DFT results

* ZrGeO4 (P-4m2, no. 115): PBE (remark: doubtful) direction-averaged hole mass mh (harmonic mean) 1.605 m0
* Au3Cd (Pm-3m), at 6 GPa: PET-OMAD-S (machine-learned potential) lowest q = 0 optical phonon frequency ν_opt (minus sign if imaginary) 85.12 1/cm
* SnSi3 (P-4m2): r2SCAN shear modulus (VRH average) 52.74 GPa, Young's modulus (Voigt–Reuss–Hill average) 129.2 GPa, C11 156.6 GPa, C12 26.31 GPa, C13 51.31 GPa
* phenacite-type Ge3N4, (0001) in-plane biaxial strain of +2.4%: r2SCAN electron effective mass m* 0.22 m0
* W3Pt2Al4 (C222): PBE electronic density of states near the Fermi level (within about 0.2 eV) 0.703 states/eV per atom
* CoSe (P6_3/mmc, no. 194), -3.6% uniaxial strain parallel to [0001]: LDA electronic density of states near the Fermi level (within about 0.2 eV) 0.904 states/eV per atom, energy relative to the unstrained structure 12.21 meV/atom, tension-positive uniaxial stress -8.063 GPa
* PbGe9 (Imm2), -3% uniaxial strain along [100]: PBEsol+SOC electronic density of states near the Fermi level (within about 0.2 eV) 0.089 states/eV per atom
* Fe5Pt2Ni3 (P4/mmm, no. 123), (001) in-plane biaxial strain of -0.5%: WC electronic density of states near the Fermi level (within about 0.2 eV) 0.696 states/eV per atom, DOS spin polarization near EF -42.98 %, largest single-site spin moment (m_max) 2.710 Bohr magnetons